[r2SCAN meta-GGA] a-InGaO (In:Ga = 1:2), In atom (bonded to 5 O; 3.81 Å from the defect) at an O vacancy (charge +2; the missing O was bonded to 4 In; nearest metals In at 2.0 Å, In at 2.2 Å, In at 2.5 Å, Ga at 3.2 Å and In at 3.5 Å) (remark: such values missed their lab check, which had only other elements; a learned potential made the glass; includes a lasting rearrangement of the glass; the sign means little, as η is near 1): quadrupole coupling C_Q of ¹¹⁵In = 202 MHz, field-gradient asymmetry η = 0.93
[r2SCAN meta-GGA] hydrogen interstitial (H_i) in a-In-Ga-Zn-O with In:Ga:Zn = 1:2:1, Zn-bound H in charge state 0, bond length 1.69 Å, min. H···O separation 2.30 Å (remark: a learned potential made the glass): Bader charge of H = -0.10 e